First-principles data

PBEsol gives Ba2CuO2F (R-3m) a shear modulus (Hill average) of 13.43 GPa, a Young's modulus (Hill average) of 36.98 GPa, an elastic constant C11 of 81.61 GPa, an elastic constant C12 of 53.88 GPa and an elastic constant C13 of 38.51 GPa.

MACE-MPA-0 (machine-learned potential) gives HfW2MoSi4 (Pm) a shear modulus (Hill average) of 78.04 GPa, a Young's modulus (Hill average) of 207.6 GPa, a Poisson's ratio (Hill average) of 0.330, a longitudinal speed of sound in a polycrystal of 5.415 km/s, a transverse speed of sound in a polycrystal of 2.727 km/s and an elastic Debye temperature of 369.8 K.

PBEsol gives tetragonal In3Ga2AlAs6 (P-4m2) a shear modulus (Hill average) of 32.25 GPa, a Young's modulus (Hill average) of 82.36 GPa, an elastic constant C11 of 110.4 GPa, an elastic constant C12 of 27.55 GPa, an elastic constant C13 of 46.81 GPa and an elastic constant C33 of 90.06 GPa.

PET-MAD-S 1.6 (machine-learned potential) gives rhombohedral C3Si4Ge7 (R3m) a shear modulus (Hill average) of 62.03 GPa, a Young's modulus (Hill average) of 154.3 GPa, an elastic constant C11 of 176.4 GPa, an elastic constant C12 of 47.06 GPa, an elastic constant C13 of 57.19 GPa and an elastic constant C33 of 239.7 GPa.

PET-OMAD-S (machine-learned potential) predicts that monoclinic Ag2CdSnSe3S (Pm) has a shear modulus (Hill average) of 9.00 GPa, a Young's modulus (Hill average) of 25.45 GPa, a highest zone-centre vibration of the computed cell of 248.6 cm⁻¹, an energy of mixing from Ag2CdSnS4 and Ag2CdSnSe4 in the Pm structure of 15.83 meV/atom, a Poisson's ratio (Hill average) of 0.415 and a longitudinal speed of sound in a polycrystal of 3.312 km/s.

PBEsol gives orthorhombic Ca3Ni2O5 (Immm) (remark: doubtful) a shear modulus (Hill average) of 79.16 GPa, a Young's modulus (Hill average) of 198.8 GPa, a Poisson's ratio (Hill average) of 0.256, a longitudinal speed of sound in a polycrystal of 7.275 km/s, a transverse speed of sound in a polycrystal of 4.167 km/s and an elastic Debye temperature of 609.4 K.

PBEsol predicts that rhombohedral Cu4SnAs10 (R3m) has a shear modulus (Hill average) of 29.61 GPa, a Young's modulus (Hill average) of 67.60 GPa, an elastic constant C11 of 61.02 GPa, an elastic constant C12 of -4.05 GPa, an elastic constant C13 of 18.45 GPa and an elastic constant C33 of 128.8 GPa.

PET-OMat-S (machine-learned potential) predicts that tetragonal Ga4Al2N3As3 (P-4m2) has a shear modulus (Hill average) of 53.81 GPa, a Young's modulus (Hill average) of 135.7 GPa, an elastic constant C11 of 186.3 GPa, an elastic constant C12 of 28.36 GPa, an elastic constant C13 of 68.29 GPa and an elastic constant C33 of 149.1 GPa.

PET-OMat-S (machine-learned potential) predicts that Nb2WSi6 (C222) has a shear modulus (Hill average) of 131.9 GPa, a Young's modulus (Hill average) of 320.4 GPa, a Poisson's ratio (Hill average) of 0.214, a longitudinal speed of sound in a polycrystal of 7.250 km/s, a transverse speed of sound in a polycrystal of 4.372 km/s and an elastic Debye temperature of 591.8 K.

SevenNet-0 (machine-learned potential) gives trigonal SrMgAu2Al2 (P-3m1) a shear modulus (Hill average) of 16.92 GPa, a Young's modulus (Hill average) of 46.45 GPa, an elastic constant C11 of 106.5 GPa, an elastic constant C12 of 69.39 GPa, an elastic constant C13 of 38.28 GPa and an elastic constant C33 of 70.27 GPa.

PET-MAD-S 1.6 (machine-learned potential) predicts that hexagonal HfTiP (P-62m) has a shear modulus (Hill average) of 74.13 GPa, a Young's modulus (Hill average) of 189.2 GPa, an elastic constant C11 of 235.3 GPa, an elastic constant C12 of 80.92 GPa, an elastic constant C13 of 108.6 GPa and an elastic constant C33 of 200.1 GPa.

rev-vdW-DF2 predicts that orthorhombic InAl3AsBi3 (Amm2) has a shear modulus (Hill average) of 21.83 GPa, a Young's modulus (Hill average) of 55.67 GPa, a Poisson's ratio (Hill average) of 0.275, a longitudinal speed of sound in a polycrystal of 3.487 km/s, a transverse speed of sound in a polycrystal of 1.943 km/s and an elastic Debye temperature of 202.4 K.

PET-OMat-S (machine-learned potential) predicts that hexagonal CuAgAl2O4 (P-6m2) (1 + 1 superlattice) has a shear modulus (Hill average) of 68.94 GPa, a Young's modulus (Hill average) of 180.2 GPa, a highest zone-centre vibration of the computed cell of 781.8 cm⁻¹ and a Poisson's ratio (Hill average) of 0.307.

MACE-MPA-0 (machine-learned potential) predicts that tetragonal LaY4LiS8 (I-4) has a shear modulus (Hill average) of 31.44 GPa, a Young's modulus (Hill average) of 82.70 GPa, an elastic constant C11 of 137.3 GPa, an elastic constant C12 of 43.64 GPa, an elastic constant C13 of 40.80 GPa and an elastic constant C33 of 146.9 GPa.

PET-OMat-S (machine-learned potential) gives orthorhombic Sc6Ir3Ni2Pd (Cmmm) a shear modulus (Hill average) of 54.09 GPa, a Young's modulus (Hill average) of 142.3 GPa, a highest zone-centre vibration of the computed cell of 309.9 cm⁻¹, an energy of mixing from Sc2IrPd and Sc2IrNi in the P4/mmm structure of 7.309 meV/atom, a Poisson's ratio (Hill average) of 0.315 and a longitudinal speed of sound in a polycrystal of 4.766 km/s.

PET-OMAD-S (machine-learned potential) predicts that cubic Pd6HfSn (Fm-3m) has a shear modulus (Hill average) of 78.83 GPa, a Young's modulus (Hill average) of 204.3 GPa, a highest zone-centre vibration of the computed cell of 207.6 cm⁻¹, an energy of mixing from Pd3Sn and Pd3Hf in the Pm-3m structure of 25.03 meV/atom, a Poisson's ratio (Hill average) of 0.296 and a longitudinal speed of sound in a polycrystal of 4.655 km/s.

PET-OMat-S (machine-learned potential) predicts that V3CuN (Pm-3m) has a shear modulus (Hill average) of 55.17 GPa, a Young's modulus (Hill average) of 152.3 GPa, an elastic constant C11 of 356.2 GPa, an elastic constant C12 of 138.9 GPa, an elastic constant C44 of 33.77 GPa and a Poisson's ratio (Hill average) of 0.380.

MACE-MPA-0 (machine-learned potential) predicts that tetragonal HfCu4ZnAl2 (P4/mmm) has a shear modulus (Hill average) of 50.31 GPa, a Young's modulus (Hill average) of 133.7 GPa, an elastic constant C11 of 214.9 GPa, an elastic constant C12 of 59.37 GPa, an elastic constant C13 of 118.3 GPa and an elastic constant C33 of 151.9 GPa.

PET-OMat-S (machine-learned potential) gives tetragonal Ca2RhGaN (P4/mmm) a shear modulus (Hill average) of 35.09 GPa, a Young's modulus (Hill average) of 90.54 GPa, an elastic constant C11 of 115.4 GPa, an elastic constant C12 of 13.91 GPa, an elastic constant C13 of 47.01 GPa and an elastic constant C33 of 276.5 GPa.

PET-MAD-S 1.6 (machine-learned potential) gives trigonal Sn5Ge4Si3 (P3m1) a shear modulus (Hill average) of 28.34 GPa, a Young's modulus (Hill average) of 72.70 GPa, an elastic constant C11 of 93.68 GPa, an elastic constant C12 of 37.07 GPa, an elastic constant C13 of 30.66 GPa and an elastic constant C33 of 118.9 GPa.

PET-OMat-S (machine-learned potential) predicts that orthorhombic Fe3MnCo2 (Cmmm) has a shear modulus (Hill average) of 81.48 GPa, a Young's modulus (Hill average) of 202.6 GPa, a Poisson's ratio (Hill average) of 0.243, a longitudinal speed of sound in a polycrystal of 5.315 km/s, a transverse speed of sound in a polycrystal of 3.096 km/s and an elastic Debye temperature of 458.6 K.

PET-OMat-S (machine-learned potential) predicts that rhombohedral YTaC2 (R-3m) has a shear modulus (Hill average) of 147.8 GPa, a Young's modulus (Hill average) of 357.3 GPa, an elastic constant C11 of 398.4 GPa, an elastic constant C12 of 104.8 GPa, an elastic constant C13 of 116.1 GPa and an elastic constant C33 of 373.5 GPa.

PET-OMat-S (machine-learned potential) predicts that hexagonal BaLa (P-6m2) has a shear modulus (Hill average) of 6.00 GPa, a Young's modulus (Hill average) of 15.93 GPa, an elastic constant C11 of 23.65 GPa, an elastic constant C12 of 15.15 GPa, an elastic constant C13 of 7.81 GPa and an elastic constant C33 of 28.75 GPa.

SevenNet-l3i5+D3(BJ) (machine-learned potential) gives YScO2S (P4mm) a shear modulus (Hill average) of 32.61 GPa, a Young's modulus (Hill average) of 88.48 GPa, an elastic constant C11 of 191.6 GPa, an elastic constant C12 of 72.12 GPa, an elastic constant C13 of 67.23 GPa and an elastic constant C33 of 141.0 GPa.